Calculated properties

bare (110)-oriented molybdenum surface, C atom (in C2H5; bonded to 2 H and C, and to 3 Mo of the surface) of the adsorbed product of the step ZnEt2 → ZnEt* + Et*, coverage 0.89 per nm² by r²SCAN on r²SCAN+rVV10 geometries (remark: the product may have lower forms) => ground-state partial charge on C from Bader analysis -0.49 e, final-state Bader charge of C, including the core-hole charge -1.23 e, change in adsorbate Bader electron population from the ground state to the core-hole state (overestimates electron transfer) 0.66